Simulation summary

transition-state theory on r2SCAN+rVV10 gives the reaction O-H* + HfCpCl3 → O-Hf(C5H5)Cl2* + HCl (HfCpCl3 = trichloro(cyclopentadienyl)hafnium) at a full inhibitor layer of (dimethylamino)trimethylsilane (bound by SiMe3(NMe2) + H* → SiC3H9* + C2H7N; 2.8 per nm²), less one molecule per cell, on amorphous SiO2 surface with an OH density of 4.1 nm⁻² (surface cell area 1.45 nm², p = 10 Pa) (remark: not checked against measurements; one patch of a glass that a learned potential made; the slab has a lower form; with estimated vibrations) a Arrhenius activation energy of the reaction from the adsorbed state (250 °C) of 0.66 eV, a log10 of the prefactor of the reaction from the adsorbed state in s⁻¹ (250 °C) of 12.0, a log10 of the rate constant of the reaction from the adsorbed state in s⁻¹ (250 °C) of 5.6, a log10 of the reverse rate constant in s⁻¹ (250 °C) of 9.7, a Arrhenius activation energy of desorption of the gaseous product (250 °C) of 0.21 eV and a log10 of the prefactor of desorption of the gaseous product in s⁻¹ (250 °C) of 14.5.